Calculated properties

| Formula | Symmetry | System | Theory | Remark | Result |
|---|---|---|---|---|---|
| Na<sub>2</sub>BeF<sub>4</sub> | Fd-3m | - | r²SCAN | - | formation energy per atom -3.19 eV/atom |
| CdCl2-type CdBr2 | R-3m | - | DD-RSH-CAM with spin-orbit coupling | - | computed E<sub>g</sub>^dir − E<sub>g</sub> (DD-RSH-CAM) 0.14 eV |
| Ir<sub>2</sub>Be | I4/mmm | (001) surface | GGA-PBE | - | surface energy per unit area 2.35 J m-2 |
| 20-µm-thick wurtzite GaN drift layer doped at 4×10¹⁵ cm⁻³ | - | - | Band-to-band tunnelling model with HSE06 gap and PBE momentum matrix elements | an upper limit | base-10 logarithm of the tunnel current density at breakdown -20 A/cm² |
| TlSn<sub>2</sub>Cl<sub>5</sub> | I4/mcm | In<sub>Sn</sub> defect | r2SCAN+rVV10, against HSE06's band edges | - | donor ionization energy 2.00 eV; acceptor transition level relative to the valence band maximum 1.76 eV; depth of the defect's deepest level from the nearer band edge 1.76 eV |
| Hf<sub>4</sub>Ir<sub>2</sub>Ga<sub>16</sub>H | I4mm | NM calculation | r²SCAN | - | V/N 16.3 Å3/atom |
| Os3IrB4 | P-6m2 | - | GGA-PBEsol | - | total magnetic moment per atom 0.00 μB/atom |
| Hf<sub>3</sub>Mo<sub>2</sub>C<sub>4</sub> | C2/m | (31-2) surface | RPBE | - | H adsorption energy (RPBE) -0.59 eV; N adsorption energy (RPBE) -1.17 eV; ΔE_H* − ΔE_N* (RPBE) 0.58 eV |
| CsCu<sub>3</sub>Au<sub>6</sub> | Cmmm | - | GGA-PBE | - | ρ 10.50 g/cm^3; crystal binding energy relative to isolated atoms 2.99 eV/atom; N(E<sub>F</sub>) 0.26 per eV per atom |
| V2Au6AlC | P2/m | compare: mixture | RPBE against the same mixture | - | RPBE energy relative to the mixture of competing phases 6 meV/atom |
| YPtSn | P-62m | - | r²SCAN | - | V/N 21.7 Å3/atom |
| ZnO, doped with 10^15.3 cm⁻³ Na, grown at 1000 °C with anion share 1 and 10^0 bar of hydrogen, annealed at 900 °C | - | - | r2SCAN | hydrogen from H2 or its compound with the anion, whichever gives it the lower chemical potential | Fermi level at 300 K 0.265 eV; acceptor binding energy 0.234 eV; log10 of the solubility limit in cm⁻³ 20.62; solute supersaturation Δμ -1.89 eV |
| Pt<sub>2</sub>PdGa | P4/mmm | (111) surface | r²SCAN | - | workfunction 4.96 eV |
| Ruddlesden–Popper NaNdTiO<sub>4</sub> | P4/nmm | - | r²SCAN | - | formation energy per atom -3.23 eV/atom |
| LiVO2(OH)2 | Fdd2 | - | DD-r2SCANH | - | E<sub>g</sub>^dir − E<sub>g</sub> (DD-r2SCANH) 0.00 eV |
| CsHf<sub>3</sub>Pd<sub>5</sub> | Amm2 | (001) surface | r2SCAN+rVV10 | - | surface energy per unit area 0.09 J m-2 |